Computed values

amorphous InGaZnO4, Ga atom (bonded to 6 O; 3.98 Å from the defect) at an O vacancy (charge +2; the missing O was bonded to 3 In and 1 Ga; nearest metals In at 2.1 Å, Ga at 2.3 Å, In at 2.5 Å, In at 3.0 Å and Ga at 3.3 Å); r²SCAN (remark: not checked against measurements; a learned potential made the glass; includes a lasting rearrangement of the glass; without the cell's charged background, about 0.2 eV higher per unit of positive charge; with the core hole its sign may differ); initial-state ΔBE(Ga 1s) vs. the Ga mean in the defect-free film: -0.07 eV; initial-state Ga 1s core-level binding energy shift relative to the same atom in the defect-free structure: 0.38 eV